DFT results

Task: estimate the HSE result for orthorhombic La$_3$AsO$_7$ (space group Cmcm, #63).
Answer: theoretical bandgap 4.1 eV

Task: estimate the HSE result for rhombohedral Sc(HCO$_2$)$_3$ (space group R-3c, #167).
Answer: theoretical bandgap 5.5 eV

Q: What does r²SCAN+rVV10 give for Cs6Au2BrCl3 (space group C2/m)?
A: The theoretical bandgap is 3.4 eV.

Task: estimate the HSE result for orthorhombic CuAg$_2$LiCl$_4$ (space group Pmn2$_1$, #31).
Answer: theoretical bandgap 2.8 eV